Simulation summary

formula & symmetry & functional & result \\
\hline
Ru6AlSi5 & Immm & DFT (r2SCAN) & unscreened plasma energy of free electrons 5.98 eV; least unscreened plasma energy over polarisations 5.91 eV; lowest plasmon 23.94 eV; sunlight absorbed by an opaque piece 49 %; daylight through a 10 nm film 37 %; width of hyperbolic range 0.00 eV \\
hexagonal Ti$_2$N$_2$S & No. 194 & DFT (r2SCAN) & absorption of a small sphere in water (400 to 700 nm) 6.4 μm²/μm³; absorption of a small sphere in water (700 to 1350 nm) 0.75 μm²/μm³ \\
CaCoO3 & P-1 & r2SCAN+U & mean Bader basin volume (Ca) 12.0 Å³; mean Bader basin volume (Co) 6.6 Å³; mean Bader basin volume (O) 12.7 Å³ \\
orthorhombic Cs$_3$Br$_2$Cl & No. 71 & hybrid DFT (HSE06) & calculated least direct gap 5.63 eV; calculated band gap with spin-orbit coupling 5.49 eV; calculated least direct gap with spin-orbit coupling 5.49 eV \\
MgRh4Zn2In & P4/mmm & DFT (r2SCAN) & unscreened plasma energy of free electrons 6.26 eV; least unscreened plasma energy over polarisations 6.20 eV; lowest plasmon 15.34 eV; plasmonic quality −ε1/ε2 at 633 nm 0.09; sunlight absorbed by an opaque piece 38 %; daylight through a 10 nm film 29 % \\
tetragonal SnMg$_2$GeP$_4$ & No. 82 & DFT (r2SCAN) & elastic constant (C16) 0.5 GPa \\
trigonal Co$_2$MgSrGe$_2$ & No. 164 & DFT (r2SCAN) & resistivity times mean free path along worst axis 138 ×10⁻¹⁶ Ω m² \\
Sc4Rh7Sb6 & Im-3m & DFT (r2SCAN) & states at Fermi level with spin-orbit coupling 0.51 per eV per atom \\